Computed values

gaseous VH4 (name: vanadium tetrahydride) was studied in ωB97X-D3(BJ), where its V Hirshfeld charge equals 0.44 e, its Hirshfeld net atomic charge on each hydrogen equals -0.11 e, its integrated spin density on the V atom (Hirshfeld partitioning) equals 1.10 and its Hirshfeld ρs per H atom equals -0.03. Within r2SCAN+rVV10, an antiparallel-stacked SnSe2 bilayer in the AbC AcB configuration (sites lettered from the bottom, anions in capitals, doped by two symmetric gates, carriers at 300 K, atoms held fixed, steps are vacuum above minus below, each extrapolated to the plane midway between the outermost atoms) (remark: this method missed its lab check) is found to have a potential jump when doped with 3×10¹³ e⁻/cm² of -19.6 mV. Within GGA-PBEsol, the band of the antisymmetric Si-Cl stretch of Cl bonded to Si (mixed with the skeletal bend at Si bonded to C, two Cl and O; one mode per cell) at the reacting site after the step O-H* + Si(nPr)Cl3 → O-Si(nPr)Cl2* + HCl on amorphous SiO2 with 4.1 OH per nm² (1.5 nm² cell) (remark: not checked against measurements; one small patch, and a learned potential made the glass; the product may have lower forms) is found to have an IR intensity per cell with the field normal to the surface of 42 km/mol. An O atom (bonded to 3 In and 1 Zn; to 3 In without the defect; 2.49 Å from the defect) at an O vacancy holding one H (charge -1; as H on metal; the missing O was bonded to 3 In; nearest metals Ga at 1.6 Å, In at 2.1 Å, In at 2.1 Å, In at 2.2 Å and In at 3.9 Å) in amorphous phase of In-Ga-Zn-O with 10:1:1 cation stoichiometry was studied in r²SCAN (remark: not checked against measurements; a learned potential made the glass; it may ionize in a larger cell; metals trap two of the electrons, and in HSE06 such forms are almost never as stable as charge +1; without the cell's charged background, about 0.2 eV higher per unit of positive charge; with the core hole its sign may differ), where its initial-state O 1s core-level binding energy shift relative to the O average in the defect-free film equals 0.22 eV and its initial-state O 1s core-level shift (CLS) from the same atom's binding energy in the pristine structure equals 0.20 eV. TS(MoOCl4 + SiH4 → MoO(SiH3)Cl3 + HCl, gas-phase silylation) (singlet path) was studied in ωB97X-V, where its unsigned imaginary frequency νi equals 816 cm^-1, its Mo–H distance for the extra bond between the two reactants equals 1.94 Å, its Mayer bond order of the additional Mo–H bond between the two reactants equals 0.25 and its Hirshfeld group charge Q of the atoms originating from the first reactant equals -0.10 e. Within ωB97M-V/SMD//B3LYP-D4, the aqueous reaction Si(OSiH3)(NH2)2-NHSiH3 + H3O⁺ (acid hydrolysis of the Si-N bond, silicon oxynitride cluster model) (3 further explicit waters, etchant at 1 mol/L, associative path) (remark: this method missed its lab check) is found to have a free energy ΔG of the fourth reaction intermediate referenced to infinitely separated reactants (adduct, 25 °C) of -32.3 kJ mol⁻¹, a G_rel of the fifth TS (3 H transfers) at 25 °C, referenced to the free reactants of -7.8 kJ mol⁻¹, a Gibbs free energy at 25 °C of adduct intermediate Int5 referenced to the infinitely separated reactants of -72.8 kJ mol⁻¹, a Gibbs free energy of TS6 (Si-N bond cleavage) relative to the separated reactants at 25 °C of -54.9 kJ mol⁻¹ and a Gibbs free energy change from the separated reactants to the product complex at 25 °C of -94.4 kJ mol⁻¹. An O atom (neighbours In at 2.07 Å (which has 5 O), In at 2.10 Å (5 O), In at 2.43 Å (6 O), In at 2.43 Å (6 O)) in amorphous indium-gallium oxide (3:1 In:Ga) (defect-free, quenched sample 3, 1 eV broadening, energy scale calibrated to ZnO's measured peak) was studied in r2SCAN with a full core hole (remark: such values missed their lab check; a learned potential made the glass), where its rising-edge energy at 0.25 Mb in the O K-edge absorption spectrum equals 531.48 eV, its O K-edge XAS intensity-weighted average energy (IWAE, 528–548 eV) equals 537.87 eV, its O K-edge NEXAFS peak position (1st of 4) equals 533.0 eV, its O K-edge photoabsorption peak location (no. 2 of 4) equals 535.3 eV, its energy of the 3rd of 4 peaks in the O K-edge XAS spectrum equals 538.4 eV and its O K-edge XANES peak energy (peak 4 of 4) equals 543.1 eV. Within transition-state theory on rev-vdW-DF2//r2SCAN+rVV10, the reaction Hf(OiPr)4 → C12H27HfO4* + H* (by C-H scission; Hf(OiPr)4 = tetraisopropoxohafnium) at a full inhibitor layer of acetylacetone (enol) (bound by Hacac → C5H7O2* + ½ H2; 2.7 per nm²) on bare Cu(111) slab (1.48 nm² cell, gas at 10 Pa) (remark: not checked against measurements; a product has no bond to the surface, and might desorb; an unconfirmed saddle; the inhibitors move aside, over an unknown barrier; with estimated vibrations) is found to have a log10(net TOF / s⁻¹) at 150 °C, without competing reactions of -6.7, a log10(net TOF / s⁻¹) at 250 °C, without competing reactions of -6.2 and a log10(net TOF / s⁻¹) at 350 °C, without competing reactions of -5.8. Within r²SCAN, low-density amorphous InGaZnO4 (4.75 g/cm³) with one O atom replaced by F (at an O site originally bonded to Zn at 1.95 Å, Zn at 2.00 Å, Zn at 2.05 Å, In at 2.06 Å, Fermi level at the conduction band minimum, against ½F2 and ½O2) (remark: a learned potential made the glass; not checked against measurements; one site in one model; in a larger cell the conduction band may take its electrons) is found to have a charged-state formation energy (q = -1) of 0.93 eV. Within HSE06 + Boltzmann transport with a constant mean free path, Ga5Ca3 in Cmcm (r2SCAN structure, axes a < b < c) (remark: the same calculation in r2SCAN missed its lab check; so anisotropic that a polycrystal's value can lie far from the mean) is found to have an ordinary Hall coefficient R0 at 295 K in a weak field parallel to a (negative for electron-like carriers) of -1.62 ×10⁻¹⁰ m³/C, an ordinary low-field Hall coefficient RH for B ∥ b at 295 K (negative for electrons) of 8.08 ×10⁻¹⁰ m³/C, an initial slope dρ_H/dB of the ordinary Hall resistivity at 295 K for B ∥ c (negative if electron-like) of 7.85 ×10⁻¹⁰ m³/C and a direction-averaged ordinary low-field Hall coefficient RH at 295 K (negative for electrons) of 4.77 ×10⁻¹⁰ m³/C. the Se adatom defect in free-standing monolayer MoTe2 (2H phase) was studied in r2SCAN+rVV10 with spin–orbit coupling (remark: such values missed their lab check), where its (0/-1) charge transition level above the VBM equals 1.25 eV, its (0/-1) charge transition level below the CBM equals -0.21 eV and its (0/-1) transition level referenced to vacuum equals -3.69 eV. Magnesium diffusion via vacancies in TiSi2 in Fddd (on Si's site, paired with a vacancy of Si, axes a < b < c) was studied in PBEsol on r2SCAN geometries (remark: not checked against measurements; activation energies built on it missed their lab check), where its activation energy for migration in three dimensions equals 1.15 eV and its highest transition-state energy among the impurity hops, referenced to the ground-state impurity–vacancy complex equals 0.26 eV.